DFT results

r2SCAN with HSE06 band edges gives interstitial O in Ca9CdO10 (space group C2/m) an unpaired electron number in the q = +1 state of 1, an unpaired electron number in the q = 0 state of 0.00 and an unpaired electron number in the q = -2 state of 0.00. r2SCAN with HSE06 band edges predicts that an Al monovacancy in Al2 Ca4 O11 Si2 (space group C2) (remark: further charges may be stable) has an unpaired electron number in the q = +2 state of 1, an unpaired electron number in the q = +1 state of 0.00, an unpaired electron number in the q = -2 state of 1 and an unpaired electron number in the q = -3 state of 0.00. r2SCAN+rVV10 with HSE06 band edges predicts that a Se monovacancy in In3 Sc2 Se6 Y1 (space group C2/m) (4i Wyckoff site with reduced coordinates (0.28, 0, 0.8)) (remark: further charges may be stable) has an unpaired electron number in the q = +1 state of 1 and an unpaired electron number in the q = 0 state of 0.00. r2SCAN+rVV10 with HSE06 band edges gives Ba vacancy in Ba2SiSe4 (space group P21/m) (site 2e at 0.3 0.25 0.58) an unpaired electron number in the q = +1 state of 1, an unpaired electron number in the q = 0 state of 0.00, an unpaired electron number in the q = -1 state of 1 and an unpaired electron number in the q = -2 state of 0.00. r2SCAN with HSE06 band edges gives a substitutional Ni dopant in silicon (Si) (remark: further charges may be stable) an unpaired electron number in the q = 0 state of 0.00 and an unpaired electron number in the q = -1 state of 1. r2SCAN with HSE06 band edges predicts that a S atom occupying a F lattice site in lithium hexafluoroarsenate (LiAsF6) (space group R-3) (remark: further charges may be stable) has an unpaired electron number in the q = +3 state of 0.00, an unpaired electron number in the q = +2 state of 1, an unpaired electron number in the q = +1 state of 0.00, an unpaired electron number in the q = 0 state of 1 and an unpaired electron number in the q = -1 state of 0.00. r2SCAN+rVV10 with HSE06 band edges gives a Tc monovacancy in I1 Se4 Tc3 (space group P21/c) (at (0.04, 0.06, 0.66) on a 4e lattice site) (remark: further charges may be stable) an unpaired electron number in the q = +1 state of 0.00 and an unpaired electron number in the q = 0 state of 1. r2SCAN with HSE06 band edges predicts that a Ta atom occupying a Zr lattice site in strontium hexafluorozirconate (SrZrF6) (space group Cmme) has an unpaired electron number in the q = +1 state of 0.00, an unpaired electron number in the q = 0 state of 1 and an unpaired electron number in the q = -1 state of 2.